Q: What does PBE give for ScInN2 (P4/mmm)?
A: The theoretical band gap is 0.41 eV.

Q: What does PBE give for Al3 As5 Ga2 (#119) ((001)-plane biaxial strain: +1.6%, cell clamped out of plane) (remark: doubtful)?
A: The static dielectric constant is 14.5.

Task: estimate the PBEsol result for Ru2 Ta1 Ti1 (#123).
Answer: elastic constant C13 218.8 GPa, elastic constant C33 323.1 GPa and elastic constant C44 93.87 GPa

Task: estimate the PBEsol result for a 2D sheet of Ge1 S4 Sn1.
Answer: mean distance to the nearest neighbour 2.446 Å, height between the outermost atoms 2.901 Å, lattice constant a 3.520 Å, lattice constant b 6.109 Å and mean distance from the S site to its 3 nearest neighbours 2.489 Å

Task: estimate the PET-OMat-S (machine-learned potential) result for In1 S3 Zr2 (#164).
Answer: volume 22.3 Å³ per atom

Q: What does PET-OMat-S (machine-learned potential) give for Ir1 Ru1 Si4 (#166) (remark: doubtful: it relaxed to a cell whose proportions differ from the given one's by over 8%; without LO-TO splitting)?
A: The highest zone-center phonon is 347 cm⁻¹.

Task: estimate the PBEsol result for Cd4 Hg4 S7 Se1 (#6) ((001)-plane biaxial strain: +0.5%) (remark: doubtful: the gap is so narrow that the bands may be crossed or inverted).
Answer: theoretical smallest direct gap 0.025 eV

Task: estimate the PET-OMAD-S (machine-learned potential) result for MnP-type PtSi ((001)-plane biaxial strain: +2%, cell clamped out of plane) (remark: without LO-TO splitting).
Answer: highest zone-center phonon 398 cm⁻¹

Task: estimate the PBE+D3(BJ) result for S1 Se3 W2 (#156) (uniaxial [11̄00] strain of -1.5%, laterally clamped) (remark: without LO-TO splitting).
Answer: highest zone-center phonon 415 cm⁻¹

Q: What does PBEsol+D3(BJ) give for As1 Br1 Pb1 Sr1 (#25)?
A: The volume is 40.3 Å³ per atom.

Q: What does PBEsol give for SnSi2Ge3 (Imm2) (-1.2% biaxial strain in the (001) plane)?
A: The volume is 23.0 Å³ per atom.

Q: What does PBE give for O6 Pb2 Ru1 Sn1 (#123)?
A: The density of states within about 0.2 eV of the Fermi level is 0.329 states/eV per atom, the spin polarisation near the Fermi level is 3.29 % and the largest spin moment on one atom is 0.915 μB.